Calculated properties

Compound & Symmetry & System & Theory & Remark & Formation energy relative to that of off-center B on Nb's site [eV] & Formation energy relative to that of B's most stable site (extreme Nb-rich limit, where a native defect costs no energy) [eV] & Formation energy relative to that of B's most stable site (extreme Si-rich limit, where a native defect costs no energy) [eV] & Formation energy relative to that of B's most stable site (chemical potentials midway between their two extremes) [eV] \\
\hline
NbSi2 & P6222 & pair made of B in an interstitial position and a Nb-site vacancy, in a hole beside the vacant site & r2SCAN & not checked against measurements & -1.18 & 4.58 & 0.00 & 1.85 \\